DFT results

tetragonal MgHfPtZn (P4₂/mmc), (001) plane strained biaxially by +3.6%, remaining dimensions unchanged / HSE06 hybrid DFT / density of states within about 0.2 eV of the Fermi level: 0.313 states/eV per atom / energy relative to the unstrained cell: 37.14 meV/atom / mean in-plane stress, positive in tension: 8.976 GPa
orthorhombic Zr₃Ga₃Al₂ (Pmmm), (100) plane strained biaxially by +1.5%, remaining dimensions unchanged / DFT (PBEsol) / density of states within about 0.2 eV of the Fermi level: 0.508 states/eV per atom / energy relative to the unstrained cell: 5.807 meV/atom / mean in-plane stress, positive in tension: 3.312 GPa
BaMgAg2Al (I-4m2), +1% uniaxial strain along [110], other dimensions held / vdW-DF-cx / density of states within about 0.2 eV of the Fermi level: 0.551 states/eV per atom
hexagonal Mg₇Tl (P6̄m2) / SCAN / density of states within about 0.2 eV of the Fermi level: 0.391 states/eV per atom
monoclinic Pd₆Pt (C2/m), fixed Rh₆Pt cell / r2SCAN+rVV10 / density of states within about 0.2 eV of the Fermi level: 1.798 states/eV per atom
trigonal Fe₃Pt₂Ni (P3m1) / DFT-LDA / density of states within about 0.2 eV of the Fermi level: 1.067 states/eV per atom / spin polarisation near the Fermi level: -63.94 % / largest spin moment on one atom: 2.857 μB
rhombohedral Rh₄CuAl₃ (R3̄m), uniaxially strained by -0.5% along [11̄00] / SG4 / density of states within about 0.2 eV of the Fermi level: 0.372 states/eV per atom
tetragonal Hf₄MnRh₃ (P4/mmm), uniaxially strained by +2.4% along [110] / WC / density of states within about 0.2 eV of the Fermi level: 0.613 states/eV per atom
orthorhombic Ag₇In (Fmmm) / r2SCAN+SOC / density of states within about 0.2 eV of the Fermi level: 0.274 states/eV per atom
monoclinic Zn₂LaAuTe₄ (P2/m), 1 GPa / r2SCAN meta-GGA (remark: doubtful: the cell's symmetry or starting geometry may have kept it from a lower structure) / density of states within about 0.2 eV of the Fermi level: 0.139 states/eV per atom
rhombohedral Ta₃Ti₃Ir₂ (R32), fixed Zr₃Ti₃Ir₂ cell / DFT-LDA / density of states within about 0.2 eV of the Fermi level: 0.885 states/eV per atom
monoclinic NbTa₄PtAl₂ (Pm) / rVV10 (remark: doubtful) / density of states within about 0.2 eV of the Fermi level: 0.598 states/eV per atom
AgCu2GaTe4 (I-42m), -1% biaxial strain in the (001) plane / DFT (PBEsol) / density of states within about 0.2 eV of the Fermi level: 0.592 states/eV per atom / energy relative to the unstrained cell: 0.823 meV/atom / mean in-plane stress, positive in tension: -0.380 GPa
monoclinic ordered CaAuGa₁.₅Al₀.₅ (Cm), 2 GPa / optB86b-vdW / density of states within about 0.2 eV of the Fermi level: 0.304 states/eV per atom
trigonal sodium titanium disulfide (P3̄m1) / r2SCAN meta-GGA / density of states within about 0.2 eV of the Fermi level: 0.644 states/eV per atom / mean Fermi velocity: 2.997 10⁵ m/s
LaCoZn3 (Pm-3m), at 5 GPa / r2SCAN meta-GGA / density of states within about 0.2 eV of the Fermi level: 0.591 states/eV per atom / spin polarisation near the Fermi level: 1.73 % / largest spin moment on one atom: 0.762 μB
rhombohedral Ti₂CoNiSi₂ (R3m) / DFT (PBEsol) / density of states within about 0.2 eV of the Fermi level: 0.669 states/eV per atom / shear modulus (Hill average): 44.44 GPa / Young's modulus (Hill average): 121.7 GPa / elastic constant C11: 227.5 GPa / elastic constant C12: 111.0 GPa / elastic constant C13: 128.0 GPa
rock-salt mercury selenide, initial structure: rock salt / MS2 / density of states within about 0.2 eV of the Fermi level: 0.491 states/eV per atom / mean Fermi velocity: 6.270 10⁵ m/s
Sc2AuGa3 (P3m1), +5.4% shear strain between [0001] and [11-20] / DFT (PBEsol) / density of states within about 0.2 eV of the Fermi level: 0.292 states/eV per atom / energy relative to the unstrained cell: 11.09 meV/atom / shear stress: 3.641 GPa
cubic Ca₆Al₂O (Fm3̄m) / AM05 / density of states within about 0.2 eV of the Fermi level: 1.073 states/eV per atom
hexagonal RbKHgSb (P6₃mc) / DFT (PBEsol) / density of states within about 0.2 eV of the Fermi level: 0.642 states/eV per atom / energy relative to the P-6m2 structure: -1.29 meV/atom
tetragonal PbHgZnTe₃ (I4mm), 2 GPa / r2SCAN meta-GGA / density of states within about 0.2 eV of the Fermi level: 0.446 states/eV per atom
cubic Nb₇Ru (Im3̄m) / vdW-DF2 / density of states within about 0.2 eV of the Fermi level: 1.055 states/eV per atom
tetragonal CaAg₆Ga₂ (P4/mmm) / HSEsol+SOC (remark: doubtful: the k-mesh, or the interpolation on it, may be too coarse) / density of states within about 0.2 eV of the Fermi level: 0.241 states/eV per atom
Sc6RuSe2 (P-62m) / r2SCAN+rVV10 / density of states within about 0.2 eV of the Fermi level: 0.908 states/eV per atom
tetragonal Cu₂PbAs₂ (I4̄2d) / DFT (PBEsol) / density of states within about 0.2 eV of the Fermi level: 0.384 states/eV per atom
orthorhombic Mo₂Ru₃Co₃ (Amm2) / DFT (PBEsol) / density of states within about 0.2 eV of the Fermi level: 0.863 states/eV per atom
D019 Ti3In (P63/mmc) / BLYP / density of states within about 0.2 eV of the Fermi level: 1.025 states/eV per atom
tetragonal U₄Ir₄TlIn (P4/m), +1.5% (001) biaxial strain / DFT (PBEsol) / density of states within about 0.2 eV of the Fermi level: 1.995 states/eV per atom / spin polarisation near the Fermi level: 42.39 % / largest spin moment on one atom: 0.693 μB / energy relative to the unstrained cell: 4.677 meV/atom / mean in-plane stress, positive in tension: 2.524 GPa
Ni2GeSi (Pmc21), +0.8% uniaxial strain along [100] / optB88-vdW (remark: doubtful: the k-mesh, or the interpolation on it, may be too coarse) / density of states within about 0.2 eV of the Fermi level: 0.289 states/eV per atom
orthorhombic molybdenum triselenide (Imma) / r2SCAN meta-GGA / density of states within about 0.2 eV of the Fermi level: 0.680 states/eV per atom
Mn3Fe2Co2 (Fmmm), at 6 GPa / WC (remark: doubtful: the result may owe much to the strain of another method's geometry) / density of states within about 0.2 eV of the Fermi level: 1.496 states/eV per atom / spin polarisation near the Fermi level: 19.37 % / largest spin moment on one atom: 2.397 μB